formula, symmetry, case, method, remark, result, experiment
cesium tetrabromopalladate(II), "I4/mmm, #139", on the lattice of Rb2PdBr4, r2SCAN, -, mean distance to the nearest neighbour 2.765 Å; mean distance from the Cs site to its 8 nearest neighbours 3.536 Å, -
Cl₂Cs, "I4/mmm, #139", -, MACE-MPA-0 (machine-learned potential), -, volume 42.9 Å³/atom, -
Cl₅Fr₂OW, "I4mm, #107", -, r2SCAN, -, lattice constant a 7.246 Å; lattice constant c 10.78 Å; density 4.830 g/cm³; mean distance to the nearest neighbour 2.537 Å, -
Hf2Ti3Pt, R-3m, -, PET-OMAD-S (machine-learned potential), -, bulk modulus 116 GPa, -
AlCd₄, "Immm, #71", -, LDA, -, formation energy 0.06 eV/atom, -
Al₆Ba₂CuPd, "R3̄m, #166", -, HSE06, -, calculated band gap 0.00 eV, -
Ge₂PtSiSr, "I4mm, #107", -, HSEsol, -, calculated band gap 0.00 eV, -
AgPt₂Zn, "Pmmm, #47", -, r2SCAN, -, lattice constant a 2.841 Å; lattice constant b 3.659 Å; lattice constant c 5.862 Å; density 15.35 g/cm³; mean distance to the nearest neighbour 2.715 Å, -
GaPd₂Pt, "P4/mmm, #123", -, HSE06, -, calculated band gap 0.00 eV, -
Bi₂Mg₂Zn, "P3m1, #156", -, HISS+SOC, -, calculated band gap 0.00 eV, -
Ga₂S₂Se, "Cc, #9", -, LDA, -, calculated smallest direct gap 1.536 eV, -
NiPZr, "P6₃/mmc, #194", -, HSE06, -, density of states within about 0.2 eV of the Fermi level 0.427 states/eV per atom, -
Nb2Ta2GeSi, P4mm, -, r2SCAN, -, formation energy -0.43 eV/atom, -
AlAs₃Ga₃P, "Pmm2, #25", -1.5% biaxial strain in the (001) plane, DD-r2SCANH, -, calculated band gap 1.93 eV, -
CuFePd₂, "P4/mmm, #123", -0.75% uniaxial strain along [001], EAM (force field), -, "energy relative to the unstrained cell 0.118 meV/atom; uniaxial stress, positive in tension -0.366 GPa", -
AgCu₃Pt₂, "P3m1, #156", -, r2SCAN, -, resistivity at 300 K 3.6 μΩ cm, -
Cd₂Gd₂Ge₄NiPt, "C222, #21", -, SevenNet-l3i5 (machine-learned potential), -, formation energy -0.49 eV/atom, -
GaN₄Sc₃, "Cmmm, #65", -, r2SCAN, -, lattice constant a 6.233 Å; lattice constant b 8.995 Å; lattice constant c 3.142 Å; density 4.912 g/cm³; mean distance to the nearest neighbour 2.198 Å; shortest distance from Ga to its first shell of neighbours 2.171 Å, -
CoFeTa₄, "I422, #97", -, PBEsol, -, density of states within about 0.2 eV of the Fermi level 1.006 states/eV per atom, -
magnesium chromate, "Cmcm, #63", -, optPBE-vdW, -, formation energy -2.39 eV/atom, MgCrO4 (phase not stated): formation enthalpy -318.3 kcal/mol
cadmium diarsenide, "I4₁22, #98", -2.25% uniaxial strain along [110], HSE06, without LO-TO splitting, highest zone-center phonon 267 cm-1, -
Ag₃SSe₃V, "R3m, #160", -, PBEsol+U, -, hole mass (harmonic mean over directions) 0.654 m_e, -
AgAuF₄Na₂, "Pm, #6", -, PET-MAD-S 1.6 (machine-learned potential), -, shear modulus (Hill average) 12.71 GPa; Young's modulus (Hill average) 35.81 GPa; highest zone-centre vibration of the computed cell 380.9 cm⁻¹; Poisson's ratio (Hill average) 0.408; longitudinal speed of sound in a polycrystal 3.578 km/s; transverse speed of sound in a polycrystal 1.408 km/s, -
WC-type molybdenum monocarbide, -, +1% biaxial strain in the (10-10) plane, WC, -, density of states within about 0.2 eV of the Fermi level 0.217 states/eV per atom; mean Fermi velocity 5.494 10⁵ m/s, -